Calculated properties

[DFT (r2SCAN)] Pd5PtAg4 (space group P4/mmm): mean Bader atomic volume of palladium = 15.9 Å³, mean Bader atomic volume of platinum = 16.4 Å³, mean Bader atomic volume of silver = 15.5 Å³
[DFT (r2SCAN)] Ba2AgSn (space group Fm-3m): mean Bader atomic volume of barium = 30.1 Å³, mean Bader atomic volume of silver = 36.5 Å³, mean Bader atomic volume of tin = 49.1 Å³
[DFT (r2SCAN)] Mg2Zr (space group Cmcm, No. 63): mean Bader atomic volume of magnesium = 16.2 Å³, mean Bader atomic volume of zirconium = 35.3 Å³
[DFT (r2SCAN)] K2PbTe3O12 (space group R-3m, No. 166): mean Bader atomic volume of potassium = 23.2 Å³, mean Bader atomic volume of lead = 13.5 Å³, mean Bader atomic volume of tellurium = 8.4 Å³, mean Bader atomic volume of oxygen = 15.4 Å³
[r2SCAN+rVV10] GdI (space group R-3m, No. 166): mean Bader atomic volume of gadolinium = 29.3 Å³, mean Bader atomic volume of iodine = 42.6 Å³
[DFT (r2SCAN)] Pd3Cu2Au7 (space group Fmmm, No. 69): mean Bader atomic volume of palladium = 15.3 Å³, mean Bader atomic volume of copper = 11.4 Å³, mean Bader atomic volume of gold = 17.5 Å³
[DFT (r2SCAN)] calcium carbonate-IIIb: mean Bader atomic volume of calcium = 11.7 Å³, mean Bader atomic volume of carbon = 3.0 Å³, mean Bader atomic volume of oxygen = 14.5 Å³
[r2SCAN+rVV10] KCaGeCl5 (space group C2/c): mean Bader atomic volume of potassium = 21.3 Å³, mean Bader atomic volume of calcium = 13.3 Å³, mean Bader atomic volume of germanium = 18.8 Å³, mean Bader atomic volume of chlorine = 33.7 Å³